Computed values

[DFT (PBEsol)] LaNiGa3 [I4mm] (remark: without LO-TO splitting): highest Γ-point phonon frequency = 250 cm-1